Computed values

Crystal  System  Theory  Remark  Result
HF2⁻-induced splitting of the Si–N bond of the water-solvated silicon nitride cluster Si(NHSiH3)2(NH2)-NHSiH3  associative attack at 1 molar etchant, with 3 more water molecules included explicitly  ωB97M-V/SMD//B3LYP-D4  this method missed its lab check  electronic energy change from the isolated reactants to intermediate 3 (adduct) -74.0 kJ/mol; electronic energy ΔE of transition state 4 (Si–N bond rupture) referenced to the free reactants -61.3 kJ/mol; relative electronic energy of the product complex (separated reactants set to zero) -115.6 kJ/mol
the aqueous cleavage of the Si-O bond of Si(OPO(OH)2)(OSiH3)2-OSiH3 (a cluster model of SiO2) by water  3 further explicit waters, in pure water, associative path  ωB97M-V/SMD//B3LYP-D4  this method missed its lab check  electronic energy change from the isolated reactants to intermediate 3 (adduct) -28.3 kJ/mol; electronic energy ΔE of transition state 4 (Si–O bond rupture) referenced to the free reactants -21.4 kJ/mol; relative electronic energy of the product complex (separated reactants set to zero) -60.8 kJ/mol
aqueous cleavage of the Si-O bond of SiF2-O in the ring SiF2O(SiH2O)3 (a cluster model of SiO2) by HF2⁻  associative attack at 1 molar etchant, with 3 more water molecules included explicitly  ωB97M-V/SMD//B3LYP-D4  this method missed its lab check  electronic energy change from the isolated reactants to intermediate 3 (adduct) -100.0 kJ/mol; electronic energy ΔE of transition state 4 (Si–O bond rupture) referenced to the free reactants -79.2 kJ/mol; relative electronic energy of the product complex (separated reactants set to zero) -93.7 kJ/mol
aqueous cleavage of the Si-O bond of Si(OSiH3)(OH)2-OSiH3 (a cluster model of SiO2) by water (helped by NH4⁺)  associative attack at 1 molar etchant, with 3 more water molecules included explicitly  ωB97M-V/SMD//B3LYP-D4  this method missed its lab check  electronic energy change from the isolated reactants to intermediate 3 (adduct) -1.1 kJ/mol; electronic energy ΔE of transition state 4 (Si–O bond rupture) referenced to the free reactants 0.0 kJ/mol; relative electronic energy of the product complex (separated reactants set to zero) -35.2 kJ/mol
aqueous cleavage of the Si-N bond of Si(NH2)2-NH in the ring Si(NH2)2NH(SiH2NH)2 (a cluster model of silicon nitride) by HF with H3O⁺  microsolvated by 3 additional H2O, c(preassociated etchant) = 1 mol/L, associative path  ωB97M-V/SMD//B3LYP-D4  this method missed its lab check  electronic energy change from the isolated reactants to intermediate 3 (adduct) -178.9 kJ/mol; electronic energy of the fourth transition state relative to the separated reactants (2 H transfers) -138.3 kJ/mol; E(adduct INT4) − E(separated reactants) -225.0 kJ/mol; TS5 electronic energy for the Si–N scission step referenced to the reactants at infinite separation -199.9 kJ/mol; relative electronic energy of the product complex (separated reactants set to zero) -272.4 kJ/mol
Si-N bond breaking by HF (aqueous, SiO_xN_y cluster model Si(OSiH3)2(NH2)-NHSiH3)  associative attack at 1 molar etchant, with 3 more water molecules included explicitly  ωB97M-V/SMD//B3LYP-D4  this method missed its lab check  electronic energy change from the isolated reactants to intermediate 3 (adduct) -127.2 kJ/mol; electronic energy ΔE of transition state 4 (Si–N bond rupture) referenced to the free reactants -105.5 kJ/mol; relative electronic energy of the product complex (separated reactants set to zero) -139.3 kJ/mol
attack of two HF molecules in water that cleaves the Ta–O bond of TaO(OH)2-OTaO(OH)2 (a molecular model of Ta2O5)  reactants plus 3 explicit H2O, preformed etchant complex conc. 1 M, incoming group attaches to the metal first  ωB97M-V/SMD//B3LYP-D4  this method missed its lab check; includes the metal's uptake of water; the metal may hold too few waters; forms with a further bridge, which can be much lower, were left out  electronic energy of the third intermediate relative to the separated reactants (with the bond whole and a new group other than water on the metal) -251.6 kJ/mol; electronic energy of the fourth transition state relative to the separated reactants (2 H transfers) -186.5 kJ/mol; electronic energy of the fourth intermediate relative to the separated reactants (with the bond whole and a new group other than water on the metal) -233.6 kJ/mol; electronic energy of the fifth transition state relative to the separated reactants (2 H transfers) -175.9 kJ/mol; electronic energy of the fifth intermediate relative to the separated reactants (with the bond whole and a new group other than water on the metal) -196.5 kJ/mol; electronic energy of the sixth transition state relative to the separated reactants (Ta-O breaks) -185.1 kJ/mol
silicon nitride wet-etch step in which water, aided by H3PO4, cleaves the Si-N bond of the model cluster Si(NH2)2F-N(SiH3)2 in aqueous solution  associative attack at 1 molar etchant, with 3 more water molecules included explicitly  ωB97M-V/SMD//B3LYP-D4  this method missed its lab check  electronic energy change from the isolated reactants to intermediate 3 (adduct) -129.6 kJ/mol; electronic energy of the fourth transition state relative to the separated reactants (Si-O forms) -120.5 kJ/mol; E(adduct INT4) − E(separated reactants) -143.9 kJ/mol; electronic energy of the fifth transition state relative to the separated reactants (H transfer) -135.5 kJ/mol; Eel(INT5, adduct) − Eel(separated reactants) -137.5 kJ/mol; electronic energy of the sixth transition state relative to the separated reactants (H transfer) -109.7 kJ/mol